## B4Co3Fe in Cm
RPA@PBEsol results
remark: doubtful: it includes the strain energy of another functional's geometry
mixing energy relative to FeB and CoB in the Cmcm structure: 16.38 meV/atom